Simulation summary

With r2SCAN+rVV10, we obtain for C4H4N4O (No. 14) a 2p-projected electron count per N site in the occupied bands of 3.1 and a N 2p-band center vs. VBM (occupied states) of -3.96 eV.
With DFT (r2SCAN), we obtain for Sr2PdCu3Ge4 (P-4m2) an elastic shear modulus of 36.0 GPa, a modulus of elasticity of 94.2 GPa, a Poisson coefficient of 0.31, a ρ_calc of 6.75 g/cm^3, an inverse volume compressibility of 81.4 GPa and a universal elastic anisotropy index of 0.23.
Calculations on NaNpN2 (No. 12) with DFT (r2SCAN) yield a stiffness coefficient c46 of -11.4 GPa.
Calculations on Y2MgZr3N6 (No. 12) with DFT (r2SCAN) (remark: metallic, and in good metals electrons carry most of the heat) yield a K/G of 1.39, a longitudinal wave speed cL of 8.17 km/s, a transverse acoustic velocity of 4.95 km/s, an average elastic wave velocity vm of 5.47 km/s, a Debye temperature (ΘD) of 699 K and a lower limit of lattice thermal conductivity of 1.9 W/(m·K).
With r2SCAN+U, we obtain for Pu(TeO3)2 (No. 14) a width of the fully spin-polarized energy window below the VBM of 0.30 eV and a CBM offset between the two spin channels of 1.02 eV.
With DFT (r2SCAN), we obtain for Mg8AgSn2 (No. 12) a formation energy from the elements of -0.1 eV atom⁻¹.
With DFT (r2SCAN), we obtain for Ta2Mn3Fe (No. 194) an elastic shear modulus of 113 GPa, a modulus of elasticity of 277 GPa, a Poisson coefficient of 0.22, a ρ_calc of 11.9 g/cm^3, an inverse volume compressibility of 167 GPa and a universal elastic anisotropy index of 0.01.
With DFT (r2SCAN), we obtain for ScGaGe (Cmmm) a mean Bader basin volume V_Bader of Sc of 11.4 Å3, a mean Bader basin volume V_Bader of Ga of 18.9 Å3 and a mean Bader basin volume V_Bader of Ge of 23.2 Å3.